Calculations on MoSnS$_{4}$ (#12) with rev-vdW-DF2 yield a density of 4.586 g/cm³, a mean distance to the nearest neighbour of 2.447 Å, a lattice constant a of 12.64 Å, a lattice constant b of 3.456 Å, a lattice constant c of 6.513 Å and a β of the conventional cell of 119.2 °.